Computed values

Bi2HgSe2Cl4 (space group Pnnm) by HSE06 -> calculated band gap 2.9 eV